Computed values

At the HSE level, silicon on the boron site neighboring silicon on the boron site in hexagonal BN (at the measured lattice, charge +1, spin 1/2, about C1 symmetry, nucleus: N with 2 B at 1.43 Å and 1 Si at 1.69 Å, 1.69 Å from the atom with the most spin) shows an integrated p spin density inside the atomic PAW sphere of 0.037 electrons.
According to r²SCAN, a carbon-site vacancy neighboring phosphorus on the silicon site in 4H-CSi (P6$_{3}$mc, hexagonal) (cubic-like C and Si lattice sites, q = +1: m$_{tot}$ = 0 μ_B, q = 0: m$_{tot}$ = 1 μ_B, metastable geometry used for q = +1) (remark: such energies were too low in their lab check) has a classical (Franck-Condon) emission energy for radiative electron capture at charge +1 of 0.49 eV, a vertical absorption energy for exciting an electron from the defect at charge 0 to the conduction band of 1.47 eV, a vertical optical emission energy, defect to valence band, charge 0 before capture of 1.14 eV and an optical ionization energy (vertical) for hole detrapping from charge +1 of 2.12 eV.
According to r2SCAN+rVV10, a neutral Be atom on In's site in clean InSb(110) surface (surface cell area 1.80 nm²) has a net atomic charge of Be from Bader analysis, top layer of 1.45 e, a QTAIM charge of the Be atom in the second atomic layer of 1.45 e, a third-layer Be Bader charge of 1.46 e, a net Bader charge on the Be atom, fourth atomic layer of 1.46 e and a Bader atomic charge of Be in layer 6 of 1.46 e.
At the r2SCAN + T-matrix and Boltzmann transport level, chlorine on the phosphorus site in GaP (neutral, Cl relaxed off-center, defect concentration 1 × 10²⁰ cm⁻³) (remark: this method missed its lab check; rough, as an atom is too loosely held to be harmonic) shows a loss of lattice thermal conductivity (LTC) at 300 K of 77 % and an additional thermal resistivity at 300 K of 32 m K/kW.